formula & space group & case & method & change in volume [%] \\
\hline
Sc$_{3}$GaN$_{4}$ & I4/mmm & under 2.5 GPa pressure & r²SCAN & -1.165 \\
Ba$_{3}$Lu$_{2}$O$_{7}$ & I4/mmm & under 6 GPa pressure & r²SCAN & -5.025 \\
Pb3S2Se & I4/mmm & at 2 GPa & HSE06 & -3.352 \\
wurtzite SiGe & P63mc & at 3 GPa & r²SCAN & -3.237 \\
Sr$_{2}$AlO$_{3}$H & I4mm & under 3 GPa pressure & r²SCAN & -2.718 \\
wurtzite ZnS & - & under 2 GPa pressure & r²SCAN & -2.339 \\
Zn$_{2}$SnPbSb$_{4}$ & I-4 & under 6 GPa pressure & r²SCAN & -9.919 \\
Te$_{2}$Se & R3m & under 0.5 GPa pressure & r2SCAN+D3(BJ) & -1.792 \\